Computed values

formula, system, method, remark, nuclear quadrupole coupling constant C_Q of ⁶⁷Zn [MHz]
amorphous InGaZnO4 of low density (4.75 g/cm³), "Zn atom (bonded to 4 O; 3.50 Å from the defect) at interstitial H (charge -1; as a hydroxyl; nearest metals Zn at 2.6 Å, Zn at 2.6 Å, In at 2.7 Å, Ga at 2.8 Å and Ga at 3.1 Å)", HSE06 on r²SCAN geometries, "such values missed their lab check; a learned potential made the glass; metals trap two of the electrons, and in HSE06 such forms are almost never as stable as charge +1", 25.7